Simulation summary

Calculations on AlZrHf₆ (No. 38) with r2SCAN yield a spectral width of the indefinite-permittivity range of 0.00 eV and an average interband ε₂ between 800 and 2500 nm of 52. Calculations on GaCuPt₂Y (No. 119) with r2SCAN yield a spectral width of the indefinite-permittivity range of 0.00 eV and an average interband ε₂ between 800 and 2500 nm of 44.